With r2SCAN with independent particles and HSE06's gap, at 589 nm, we obtain for CdInBr3 (space group Pm-3m) (gap: HSE06, wavelength: 589, thickness: 500) a sub-direct-gap refractive index n(589 nm) of 2.21 and an optical birefringence at λ = 589 nm (provided ħω is below the direct bandgap) of 0.000.